Computed values

BiCuOSe(100) surface (P4/nmm, No. 129), t_film = 7.9 Å by PBE+U (remark: doubtful: it includes the strain energy of another functional's geometry) -> specific surface energy 0.39 J/m2
Zr3TiN2 (Amm2), (010) surface, 15.4 Å film by PET-OMat-S (machine-learned potential) -> specific surface energy 1.88 J/m2
PbSn4Te5(110) surface (I4/mmm, No. 139), t_film = 6.4 Å by DFT-PBE -> specific surface energy 0.08 J/m2
CoCu(10-10) surface (P-3m1, No. 164), t_film = 6.4 Å by DFT-PBEsol -> ⟨dNN⟩ 2.410 Å, vertical distance between the film's topmost and bottommost nuclei 4.875 Å, closest atom–atom distance 2.350 Å
Cs2H6Pt (Fm-3m, No. 225), Sb atom occupying a Pt lattice site (Sb_{Pt}), 1 in every 4 substituted by DFT-r2SCAN -> total spin moment per cell 1 μB, largest atomic spin magnetic moment 0.173 μB
AlGa3In4O12 (R3, No. 146) by DFT-HSE06 (remark: doubtful: it includes the strain energy of another functional's geometry) -> ΔH_mix relative to InAlO3 (R3c) and InGaO3 (R3c) 3.465 meV per atom
cobalt metal(001) surface (Fm-3m, No. 225), t_film = 5.2 Å by WC -> magnetic moment 1.76 μB per atom
L10 NiPt(110) surface, t_film = 7.6 Å by DFT-PBEsol -> DOS within ~0.2 eV of EF 1.597 states/eV per atom, spin polarisation near the Fermi level -50.04 %, largest atomic spin magnetic moment 0.803 μB